[harmonic transition-state theory on rev-vdW-DF2] reaction IrCp(CO)2* → Ir(CO)2* + (Cp)* on Ir(111) precovered with 5.0 O per nm², cell cross-section 1.61 nm^2 (remark: this method missed its lab check on clean surfaces' barriers; an adsorbate's ring lies on the surface, and has nearly left its metal; DFT didn't follow the whole path; may be too fast, as any rise to the separated fragments isn't counted): log10 of the forward rate constant in s⁻¹ at 200 °C = 8.8, log10 of the forward rate constant in s⁻¹ at 300 °C = 9.5, log10 of the forward rate constant in s⁻¹ at 400 °C = 10.0
[harmonic transition-state theory on optB88-vdW//rev-vdW-DF2] reaction Hf(cyclo[CCHCHCHCH])(N(CH3)2)3* → Hf(N(CH3)2)3* + cyclo[CCHCHCHCH]* on Hf/N-terminated HfN(100) (remark: the same calculation in rev-vdW-DF2 missed its lab check on barriers; an adsorbate's ring lies on the surface, and has nearly left its metal; no saddle was found on the path): log10 of the forward rate constant in s⁻¹ at 200 °C = 7.0, log10 of the forward rate constant in s⁻¹ at 300 °C = 8.2, log10 of the forward rate constant in s⁻¹ at 400 °C = 9.1
[harmonic transition-state theory on rev-vdW-DF2] elementary step SiH3N(CH3)2* → SiH2N(CH3)2* + H* on the Si termination of tetragonal MoSi2(112) at 5.6 nm⁻² I precoverage, cell cross-section 1.24 nm^2 (remark: this method missed its lab check on clean surfaces' barriers; the surface itself rearranges; the layer rearranges into a higher form than its reference, and a lower one may exist; the search may have missed a lower arrangement of the layer; may be too fast, as any rise to the separated fragments isn't counted): log10 of the forward rate constant in s⁻¹ at 200 °C = 7.6, log10 of the forward rate constant in s⁻¹ at 300 °C = 8.4, log10 of the forward rate constant in s⁻¹ at 400 °C = 9.0
[harmonic transition-state theory on r2SCAN+rVV10//rev-vdW-DF2] dissociation of adsorbed Al(CH3)3I into Al(CH3)3* and I* on Al-terminated ZrAl3(110) (D0₂₃ structure) (remark: the same calculation in rev-vdW-DF2 missed its lab check on barriers; an adsorbate has partly split; only an estimate, as no saddle converged): log10 of the forward rate constant in s⁻¹ at 200 °C = 11.5, log10 of the forward rate constant in s⁻¹ at 300 °C = 11.8, log10 of the forward rate constant in s⁻¹ at 400 °C = 12.0
[harmonic transition-state theory on RPBE//rev-vdW-DF2] reaction Co(acac)3* → Co(CH3C(O)CHC(CH2)O)(acac)2* + H* on Co/Si-terminated CoSi(100) precovered with 10.2 H per nm², 1.56 nm² cell, acac: acetylacetonate (remark: may be too fast, as any rise to the separated fragments isn't counted; the reactant is unbound in this method, so this means little): log10 of the forward rate constant in s⁻¹ at 200 °C = -25.0, log10 of the forward rate constant in s⁻¹ at 300 °C = -19.0, log10 of the forward rate constant in s⁻¹ at 400 °C = -14.7
[harmonic transition-state theory on optB88-vdW//rev-vdW-DF2] reaction Rh(C2H4)2(Cp)* → Rh(C2H4)2* + (Cp)* on Rh(211) precovered with 7.3 CO per nm², cell cross-section 1.78 nm^2 (remark: the same calculation in rev-vdW-DF2 missed its lab check on clean surfaces' barriers; an adsorbate's ring lies on the surface, and has nearly left its metal; an adsorbed state may be short-lived; only an estimate, as no saddle converged; may be too fast, as any rise to the separated fragments isn't counted): log10 of the forward rate constant in s⁻¹ at 200 °C = 13.0, log10 of the forward rate constant in s⁻¹ at 300 °C = 13.1, log10 of the forward rate constant in s⁻¹ at 400 °C = 13.1
[harmonic transition-state theory on optB88-vdW//rev-vdW-DF2] the reaction MoO2(acac)2* → MoO2(CH3C(O)CC(CH3)O)(acac)* + H* on Mo(110) precovered with 5.7 CH3 per nm², 1.75 nm² cell, acac: acetylacetonate (remark: the same calculation in rev-vdW-DF2 missed its lab check on clean surfaces' barriers; may be too fast, as any rise to the separated fragments isn't counted): log10 of the forward rate constant in s⁻¹ at 200 °C = 6.9, log10 of the forward rate constant in s⁻¹ at 300 °C = 8.0, log10 of the forward rate constant in s⁻¹ at 400 °C = 8.8, log10 of the reactive sticking coefficient at 300 °C, neglecting site blocking by the layer = 0.0
[harmonic transition-state theory on r2SCAN+rVV10//rev-vdW-DF2] splitting of SiI3CH2CHCH2* into CH2CHCH2* + SiI3* on the mixed cobalt/silicon-terminated CoSi2(110) surface (remark: the same calculation in rev-vdW-DF2 missed its lab check on barriers): log10 of the forward rate constant in s⁻¹ at 200 °C = -0.4, log10 of the forward rate constant in s⁻¹ at 300 °C = 2.1, log10 of the forward rate constant in s⁻¹ at 400 °C = 3.9, log10 of the reverse rate constant in s⁻¹ at 300 °C, per site at unit coverages = -7.3, log10 of the reaction probability per gas-surface collision at 300 °C = -1.2
[harmonic transition-state theory on rev-vdW-DF2] CH2CCH2* → CH2CCH* + H* on Co(0001) (remark: this method missed its lab check on barriers; the program warned about an electronic state; the saddle is mainly another motion than the bond's breaking): log10 of the forward rate constant in s⁻¹ at 200 °C = 10.8, log10 of the forward rate constant in s⁻¹ at 300 °C = 11.2, log10 of the forward rate constant in s⁻¹ at 400 °C = 11.4
[harmonic transition-state theory on r2SCAN+rVV10//rev-vdW-DF2] PH2(ads) → PH(ads) + H(ads) on Al/Cu-terminated θ-CuAl2(101) (remark: the same calculation in rev-vdW-DF2 missed its lab check on barriers): log10 of the forward rate constant in s⁻¹ at 200 °C = 6.9, log10 of the forward rate constant in s⁻¹ at 300 °C = 8.0, log10 of the forward rate constant in s⁻¹ at 400 °C = 8.8, log10 of the reverse rate constant in s⁻¹ at 300 °C, per site at unit coverages = 5.3
[harmonic transition-state theory on r2SCAN+rVV10//rev-vdW-DF2] the reaction Mo(NH3)I3* → MoI3* + NH3* on Mo/N-terminated β-Mo2N(001) (remark: the same calculation in rev-vdW-DF2 missed its lab check on barriers; may include the slab's own magnetism; close to its periodic image, so may depend on the cell's size; no saddle, as the path falls straight to the products; further bonds break past the saddle): log10 of the forward rate constant in s⁻¹ at 200 °C = 13.0, log10 of the forward rate constant in s⁻¹ at 300 °C = 13.0, log10 of the forward rate constant in s⁻¹ at 400 °C = 13.0
[harmonic transition-state theory on RPBE//rev-vdW-DF2] reaction Al(Me-amd)(C2H5)2* → Al(Me-amd)(C2H5)* + C2H5* on Al-terminated NiAl(100), Me-amd: N,N'-dimethylacetamidinate (remark: a bond is so stretched that an adsorbate may be little more than its pieces): log10 of the forward rate constant in s⁻¹ at 200 °C = 8.2, log10 of the forward rate constant in s⁻¹ at 300 °C = 9.0, log10 of the forward rate constant in s⁻¹ at 400 °C = 9.6
[harmonic transition-state theory on rev-vdW-DF2] the reaction Ni(CH2CHCH2)(Cp)* → Ni(Cp)* + CH2CHCH2* on Si-terminated NiSi2(111) precovered with 7.8 Cl per nm², 1.15 nm² cell (remark: this method missed its lab check on clean surfaces' barriers; the surface itself rearranges; the layer rearranges into a higher form than its reference, and a lower one may exist; may be too fast, as any rise to the separated fragments isn't counted): log10 of the forward rate constant in s⁻¹ at 200 °C = -7.0, log10 of the forward rate constant in s⁻¹ at 300 °C = -3.6, log10 of the forward rate constant in s⁻¹ at 400 °C = -1.2, log10 of the reactive sticking coefficient at 300 °C, neglecting site blocking by the layer = -15.2
[harmonic transition-state theory on rev-vdW-DF2] cyclo[CH(SiI3)CHCHCHCH]* → cyclo[CH(SiI2)CHCHCHCH]* + I* step on C54-TiSi2(131) (Si/Ti termination, axes a < b < c) (remark: this method missed its lab check on barriers; close to its periodic image, so may depend on the cell's size; it probably has a faster way to split): log10 of the forward rate constant in s⁻¹ at 200 °C = 11.3, log10 of the forward rate constant in s⁻¹ at 300 °C = 11.4, log10 of the forward rate constant in s⁻¹ at 400 °C = 11.5, log10 of the reverse rate constant in s⁻¹ at 300 °C, per site at unit coverages = -7.6, log10 of the reaction probability per gas-surface collision at 300 °C = 0.0
[harmonic transition-state theory on RPBE//rev-vdW-DF2] H elimination from adsorbed H2O to adsorbed OH on Si-terminated PtSi(011) (lattice axes b < a < c) carrying 15.8 preadsorbed Si/nm², cell cross-section 1.58 nm^2 (remark: the surface itself rearranges; the search may have missed a lower arrangement of the layer; the reactant is unbound in this method, so this means little): log10 of the forward rate constant in s⁻¹ at 200 °C = 12.2, log10 of the forward rate constant in s⁻¹ at 300 °C = 12.2, log10 of the forward rate constant in s⁻¹ at 400 °C = 12.3
[harmonic transition-state theory on r2SCAN+rVV10//rev-vdW-DF2] SiHCl3* → SiCl3* + H* on the Ni-terminated (100) surface of δ-Ni2Si (b < a < c setting) with 2.9 PF3/nm² preadsorbed, cell cross-section 1.05 nm^2 (remark: the same calculation in rev-vdW-DF2 missed its lab check on clean surfaces' barriers; the layer rearranges into a higher form than its reference, and a lower one may exist; an adsorbed state may be short-lived; it may split as it lands): log10 of the forward rate constant in s⁻¹ at 200 °C = 12.8, log10 of the forward rate constant in s⁻¹ at 300 °C = 12.9, log10 of the forward rate constant in s⁻¹ at 400 °C = 13.0